First-principles data

Q: What does revTPSS give for the Al$_\text{Cr}$ defect in AlB2-type chromium diboride (Al doping level: 25%)?
A: The N(E) within ~0.4 eV of E$_F$ is 0.367 states/eV per atom, the DOS spin polarization near E$_F$ is 31.64 %, the total spin magnetic moment of the cell is 4.875 μB and the maximum atom-resolved spin moment is 1.659 μB.

Q: What does PBEsol give for the F$_\text{N}$ defect (site 4 of 4) in Mo$_7$CrN$_8$ [P3m1] (F doping level: 4.17%)?
A: The N(E) within ~0.4 eV of E$_F$ is 0.436 states/eV per atom.

Task: estimate the optPBE-vdW result for a neutral Ni vacancy (next to 6 Fe, 2 Mn, 3 Ni and 1 Pd) in Mn2Fe4PdNi5 [P2/m] (24-atom cell).
Answer: N(E) within ~0.4 eV of E$_F$ 1.175 states/eV per atom, DOS spin polarization near E$_F$ -2.44 %, total spin magnetic moment of the cell 36.41 μB and maximum atom-resolved spin moment 2.842 μB

Task: estimate the LDA result for nickeline (NiAs) [P63/mmc].
Answer: N(E) within ~0.4 eV of E$_F$ 0.590 states/eV per atom

Q: What does HISS give for Y substituting for La (site 1 of 2) in Ca3La3Sn4 [Amm2] (1 in 9)?
A: The N(E) within ~0.4 eV of E$_F$ is 0.438 states/eV per atom.

Task: estimate the WC result for Nb substituting for Zr in ZrVB4 [P6/mmm] (1 in 4).
Answer: N(E) within ~0.4 eV of E$_F$ 0.372 states/eV per atom

Q: What does HSE12s give for the neutral Ti$_\text{Zn}$ defect in TiRh$_5$Zn$_2$ [I4/mmm] (simulation box of 32 atoms)?
A: The N(E) within ~0.4 eV of E$_F$ is 0.409 states/eV per atom.

Q: What does HSE12 give for Hf5Al11 [P4mm]?
A: The N(E) within ~0.4 eV of E$_F$ is 0.271 states/eV per atom.

Q: What does SG4 give for the Tl$_\text{In}$ defect (9-fold site) in La$_3$NiIn$_5$ [P31m] (1 out of 15)?
A: The N(E) within ~0.4 eV of E$_F$ is 0.611 states/eV per atom.

Task: estimate the r2SCAN-L result for Hf$_2$Se$_3$ [R$\bar{3}$].
Answer: N(E) within ~0.4 eV of E$_F$ 0.414 states/eV per atom

Q: What does r2SCAN give for Co$_3$NiP$_4$ [Pm]?
A: The N(E) within ~0.4 eV of E$_F$ is 0.513 states/eV per atom.

Q: What does HSE06 give for As substituting for Sn in Nb6IrSn [Pm-3] (1 in 4)?
A: The N(E) within ~0.4 eV of E$_F$ is 0.771 states/eV per atom.

Q: What does optB88-vdW give for the neutral Vac$_\text{S}$ defect (site 1 of 4) in HfSnS$_2$Te$_2$ [P3m1] (simulation box of 36 atoms)?
A: The N(E) within ~0.4 eV of E$_F$ is 0.432 states/eV per atom.

Q: What does LAK give for HfNiAl [P$\bar{6}$2m]?
A: The N(E) within ~0.4 eV of E$_F$ is 0.390 states/eV per atom.

Task: estimate the PBEsol result for WPt [Pmma].
Answer: N(E) within ~0.4 eV of E$_F$ 0.613 states/eV per atom

Q: What does PBEsol give for the neutral Vac$_\text{Ta}$ defect in TaNbSn [I4mm] (simulation box of 27 atoms)?
A: The N(E) within ~0.4 eV of E$_F$ is 0.614 states/eV per atom.

Q: What does BLYP give for the neutral Nb$_\text{Ti}$ defect in Ti$_4$Nb$_4$Rh [I4/mmm] (simulation box of 27 atoms)?
A: The N(E) within ~0.4 eV of E$_F$ is 1.347 states/eV per atom.

Task: estimate the PBEsol result for Nb substituting for Co in CoPt3 [Pm-3m] (11.1% Nb).
Answer: N(E) within ~0.4 eV of E$_F$ 1.305 states/eV per atom, DOS spin polarization near E$_F$ -42.00 %, total spin magnetic moment of the cell 22.56 μB and maximum atom-resolved spin moment 1.966 μB

Q: What does r2SCAN give for MgYPd4Sn2 [C2/m]?
A: The N(E) within ~0.4 eV of E$_F$ is 0.413 states/eV per atom.

Task: estimate the r2SCAN result for MnCoPtZn [F$\bar{4}$3m].
Answer: N(E) within ~0.4 eV of E$_F$ 0.634 states/eV per atom, DOS spin polarization near E$_F$ -35.28 % and maximum atom-resolved spin moment 3.647 μB

Q: What does PBEsol give for a neutral La-on-Mg antisite (next to 4 La, 4 Mg and 6 Zn) in Mg3La2Zn3 [R3m] (32-atom cell)?
A: The N(E) within ~0.4 eV of E$_F$ is 0.517 states/eV per atom.

Q: What does v2-sregTM give for La$_2$VPt$_3$Si$_4$ [P$\bar{4}$m2]?
A: The N(E) within ~0.4 eV of E$_F$ is 0.547 states/eV per atom, the DOS spin polarization near E$_F$ is 13.50 % and the maximum atom-resolved spin moment is 1.667 μB.

Q: What does r2SCAN give for Sr$_2$CaPd$_4$In$_3$ [C222]?
A: The N(E) within ~0.4 eV of E$_F$ is 0.520 states/eV per atom.

Q: What does HSE06 give for a neutral H interstitial in HfRh2Zn [Fm-3m] (32-atom cell)?
A: The N(E) within ~0.4 eV of E$_F$ is 0.226 states/eV per atom.